Computed values

amorphous InGaZnO4 quenched at 270 K/ps, O atom (bonded to 3 In and 1 Zn; 3.91 Å from the defect) at an O vacancy holding two H (charge 0; as two H on metals; the missing O was bonded to 2 Ga and 1 Zn; nearest metals Zn at 1.8 Å, Ga at 2.0 Å, Ga at 2.2 Å, In at 3.6 Å and Zn at 3.7 Å)
functional: LAK on r2SCAN geometries
remark: such values missed their lab check; a learned potential made the glass; includes a lasting rearrangement of the glass
quadrupole coupling C_Q of ¹⁷O: -1.96 MHz